Computed values

## CH3CHI on rhodium(111) with a Me-amd precoverage of 2.5 per nm², 1.57 nm² cell, Me-amd: N,N'-dimethylacetamidinate
r²SCAN+rVV10//rev-vdW-DF2 results
remark: the same calculation in rev-vdW-DF2 missed its lab check on clean surfaces; the slab's lower magnetic state isn't used
formation energy (against CH4(g), HI(g) and H2(g)): 1.08 eV